Calculated properties

Formula  Space group  experiment  Theory  Mass density [g/cm3]  Nearest-neighbor distance averaged over all atoms [Å]  Lattice constant a [Å]  Unit-cell parameter b [Å]  Lattice parameter c [Å]  Interaxial angle β in the conventional cell [°]
HfSiO4  P2  HfSiO4 (phase not stated): density 6.97 g/cm³  DFT (r2SCAN)  4.064  1.702  5.695  6.156  9.469  92.05